First-principles data

Crystal & Space group & Case & Functional & Lowest zone-centre optic mode frequency (negative when imaginary) [cm-1] \\
\hline
Au$_{2}$HgGeTe$_{4}$ & I$\bar{4}$2m & -1% uniaxial strain along [100] & PBEsol & 18.42 \\